Simulation summary

At the DD-PBE0 level, a neutral vacant oxygen site (site 4 of 4) in CaSb2O4 in No. 12 (28-atom simulation cell) shows a theoretical widest gap near the Fermi level of 1.910 eV and a theoretical gap between filled and empty levels of 1.910 eV.
According to r2SCAN, the (110) surface of Mn2NiAl3 in P4/mmm (5.9 Å film) has a surface energy of 1.73 J/m2.
At the r2SCAN level, Sb substituting for Te in CsHg2GaTe4 in I222 (1 in 16) shows a lattice constant a of 7.187 Å, a lattice constant b of 9.120 Å, a lattice constant c of 9.631 Å, a mean distance from the doped site to its 2 nearest neighbours of 2.694 Å and a change in volume per atom of -1.727 %.
At the r2SCAN level, a (11-20) film of In2AuCoSb2 (about 9 Å thick (on the ordered crystal's own axes)) shows a density of states within about 0.2 eV of the Fermi level of 0.539 states/eV per atom.
In the lab, NbC0.5 (alloy, orthorhombic) shows a band gap of 0 eV (a metal, no gap). According to HSE06, beta-Nb2C in No. 162 has a theoretical band gap of 0.00 eV.
At the HSE06 level, SnInNi in No. 216 shows a theoretical band gap of 0.00 eV.
According to PBEsol, a lithium-on-gallium substitution (8-fold site) in Ga3RhCa in No. 107 (1 in every 15 substituted) has a substitution energy of 0.61 eV.
At the HSE06 level, ordered Cs0.5Rb0.5LiMoO4 in No. 143 (remark: doubtful) shows a hole mass (harmonic mean over directions) of 5.340 m_e.
According to PBEsol, a slab cut parallel to the (100) plane of TiSiSb (thickness ≈ 9 Å, indices referred to the ordered cell) has a theoretical band gap of 0.00 eV.
At the LDA level, a phosphorus-on-sulfur substitution (next to 4 Cd) in ordered Cd0.5Hg0.5S0.5Se0.5 in No. 156 (1 in every 9 substituted) (remark: doubtful: it includes the strain energy of another functional's geometry) shows a substitution energy of 2.32 eV.
At the SG4 level, a neutral vacant silver site (site 1 of 4) in Al3Ag5 in No. 8 (32-atom simulation cell) shows a density of states within about 0.4 eV of the Fermi level of 0.266 states/eV per atom.
According to PBEsol, Pt3AgCu4 in Pmm2 has a volume of 13.5 Å³/atom.
At the HSE06 level, a neutral Ca vacancy in CaIn2TiO6 in R3 (40-atom cell) shows a theoretical widest gap near the Fermi level of 2.836 eV, a theoretical gap between filled and empty levels of 0.571 eV, a net spin moment of the cell of 2 μB and a largest spin moment on one atom of 0.396 μB.
At the r2SCAN level, ordered LaZnSi0.25Ge0.75 in No. 5 shows a volume of 22.9 Å³/atom.
According to r2SCAN, a slab cut parallel to the (100) plane of Bi2CsF7 (film thickness ~7 Å, plane indexed on the ordered lattice, Br replacing the outermost F atoms) has an ionization energy of 7.40 eV.
According to PBEsol, the Ba4GeBr4 (110) surface in No. 12 (13.5 Å thick) has a surface energy of 0.44 J/m2.